Calculated properties

* freestanding ZrO2 membrane with (011) faces and 8 cation layers, derived from the polar oIII polymorph (Pca2_1), polar direction c, 38 Å² surface cell with 1 H⁺ attached to the negative face and 1 Cl⁻ to the positive face: one-shot HSE06 on r²SCAN+rVV10 orbitals and geometries (remark: not checked against measurements; the bare film is only metastable; sensitive to the arrangement of H) ionisation potential shift relative to the clean slab (measured from the bulk valence band maximum, averaged over the two faces) 1.23 eV
* freestanding Hf0.5Zr0.5O2 membrane with (101) faces and 8 cation layers, derived from the polar oIII polymorph (Pca2_1), polar axis: c, ordering: alternate Hf and Zr planes, adsorbate loading per face: 2 H2O per 37 Å²: one-shot HSE06 on r²SCAN+rVV10 orbitals and geometries (remark: not checked against measurements; the bare film is only metastable; it may have no barrier to the lower form; sensitive to the arrangement of H; only metastable) ionisation potential shift relative to the clean slab (measured from the bulk valence band maximum, averaged over the two faces) -0.74 eV